First-principles data

At the DFT-PBEsol level, the CaMg4La5(110) surface (space group P4/mmm) (5.6-Å-thick slab) shows a density of states within about 0.2 eV of the Fermi level of 1.252 states/eV per atom.
At the DFT-r2SCAN level, a neutral interstitial H atom in Sc6Sn2O (space group P-3m1) (27 atoms per supercell, pure elements as reference) shows a formation energy of -0.71 eV.
At the DFT-HSE06 level, the PtPdTe4(110) surface (space group C2/m) (4.0-Å-thick slab) shows a theoretical band gap of 0.00 eV.
At the HSE06+D3(BJ) level, ordered Al0.25Ga0.75Te0.25Se0.25S0.5 (space group Cm) shows a theoretical band gap of 1.79 eV.